## open-framework silicon (Si24)
r²SCAN results
elongation of the equilibrium crystal habit: 1.15
flatness of the equilibrium crystal shape: 1.06
percentage of total facet area from the dominant form in the equilibrium morphology: 23 %
average surface energy γ_avg of the Wulff particle: 1.288 J/m^2
formation energy at a particle size of 5 nm: 0.329 eV per atom
Wadell sphericity of the Wulff polyhedron: 0.96
measured: Si (Fd-3m): surface energy = 1.24 J/m²

## Ti6Zn7 in R-3m, rhombohedral
r²SCAN results
remark: the magnetic order is undecided
net magnetic moment μ: 0.0 μ_B/atom

## Ag2HgSiSeS3 in Cm
r²SCAN results
optical dielectric constant calculated with r2SCAN: 7.26

## Sc6SbSe5 in C2/m, monoclinic
r²SCAN+rVV10 results
remark: 100% if the elements aren't told apart
percentage of total facet area from the dominant form in the equilibrium morphology: 65 %